First-principles data

PBE gives L12 NbCo3 (Pm-3m) (-3% biaxial strain in the (001) plane) a volume of 11.6 Å³/atom.

PET-MAD-S 1.6 (machine-learned potential) gives Cu₃S₂Se (P3m1, No. 156) a volume of 18.1 Å³/atom.